[r2SCAN meta-GGA] Ru2TaGe in I4/mmm, No. 139: volume-normalised absorption cross-section of a small spherical particle in water over 400–700 nm = 3.8 μm²/μm³, volume-normalised absorption cross-section of a small spherical particle in water over 700–1350 nm = 2.9 μm²/μm³
[r2SCAN meta-GGA] ScZrNiIr in F-43m, No. 216: volume-normalised absorption cross-section of a small spherical particle in water over 400–700 nm = 16 μm²/μm³, volume-normalised absorption cross-section of a small spherical particle in water over 700–1350 nm = 6.8 μm²/μm³
[r²SCAN+rVV10] C10H8Br4Cu2S8 in P21/c, No. 14: volume-normalised absorption cross-section of a small spherical particle in water over 400–700 nm = 4.9 μm²/μm³, volume-normalised absorption cross-section of a small spherical particle in water over 700–1350 nm = 4.1 μm²/μm³
[r2SCAN meta-GGA] D019 YMg3: volume-normalised absorption cross-section of a small spherical particle in water over 400–700 nm = 22 μm²/μm³, volume-normalised absorption cross-section of a small spherical particle in water over 700–1350 nm = 5.3 μm²/μm³
[r2SCAN meta-GGA] HfZrMo4 in F-43m, No. 216: volume-normalised absorption cross-section of a small spherical particle in water over 400–700 nm = 8.8 μm²/μm³, volume-normalised absorption cross-section of a small spherical particle in water over 700–1350 nm = 2.7 μm²/μm³
[r2SCAN meta-GGA] HfZr2Au in P4mm, No. 99: volume-normalised absorption cross-section of a small spherical particle in water over 400–700 nm = 15 μm²/μm³, volume-normalised absorption cross-section of a small spherical particle in water over 700–1350 nm = 4.0 μm²/μm³
[r2SCAN meta-GGA] La3Al2Ge4 in C2/m, No. 12: volume-normalised absorption cross-section of a small spherical particle in water over 400–700 nm = 19 μm²/μm³, volume-normalised absorption cross-section of a small spherical particle in water over 700–1350 nm = 4.8 μm²/μm³
[r2SCAN meta-GGA] Y3Ga4Al4 in Immm, No. 71: volume-normalised absorption cross-section of a small spherical particle in water over 400–700 nm = 11 μm²/μm³, volume-normalised absorption cross-section of a small spherical particle in water over 700–1350 nm = 4.9 μm²/μm³
[r²SCAN+rVV10] 1T-palladium diselenide: volume-normalised absorption cross-section of a small spherical particle in water over 400–700 nm = 13 μm²/μm³, volume-normalised absorption cross-section of a small spherical particle in water over 700–1350 nm = 3.8 μm²/μm³
[r2SCAN meta-GGA] ScPd4Al3 in R-3m, No. 166: volume-normalised absorption cross-section of a small spherical particle in water over 400–700 nm = 24 μm²/μm³, volume-normalised absorption cross-section of a small spherical particle in water over 700–1350 nm = 7.2 μm²/μm³
[r2SCAN meta-GGA] Sc3TaCo4 in Pmmm, No. 47: volume-normalised absorption cross-section of a small spherical particle in water over 400–700 nm = 10 μm²/μm³, volume-normalised absorption cross-section of a small spherical particle in water over 700–1350 nm = 6.5 μm²/μm³
[r2SCAN meta-GGA] Sr2Ir3Al9 in Cmcm, No. 63: volume-normalised absorption cross-section of a small spherical particle in water over 400–700 nm = 11 μm²/μm³, volume-normalised absorption cross-section of a small spherical particle in water over 700–1350 nm = 6.6 μm²/μm³